{"compound": "calcium zirconium fluoride Ca5Zr3F22", "space_group": "P21212", "system": "T/K = 300", "method": "r²SCAN", "lattice thermal conductivity within one 100 nm grain (a) [W/(m K)]": 1.5, "lattice thermal conductivity within one 100 nm grain (b) [W/(m K)]": 1.4, "lattice thermal conductivity within one 100 nm grain (c) [W/(m K)]": 1.1}
{"compound": "neodymium telluride Nd2Te3", "space_group": "Pnma", "system": "T/K = 600", "method": "r²SCAN+rVV10", "lattice thermal conductivity within one 100 nm grain (a) [W/(m K)]": 0.88, "lattice thermal conductivity within one 100 nm grain (b) [W/(m K)]": 1.2, "lattice thermal conductivity within one 100 nm grain (c) [W/(m K)]": 0.72}